First-principles data

With r2SCAN ΔSCF on r2SCAN+rVV10 geometries, we obtain for an Al atom (bonded to O and 2 C, and to N of the surface) of intact adsorbed AlMe2(OiPr) on TiN(111) with a complete NH monolayer at the would-be N positions (coverage 1.08 per nm²) (remark: not checked against measurements; an idealized termination) an initial-state part of the Al 2p3/2 shift (relative to Al bonded to O and 2 C in gaseous AlMe2(OiPr), after adding the adsorbate-free surface's work function) of -1.96 eV.